DFT results

We ran DFT (PBE) on the (11-20) surface plane of Al2Ga2InSb5 in R3m, #160 (8.9 Å slab) and found that its electron affinity is 3.93 eV.
When an isolated sheet of Ti2N2ClBr in Pmm2, #25 (3 layers thick) is calculated with RPBE (remark: doubtful), the electron affinity is 5.45 eV.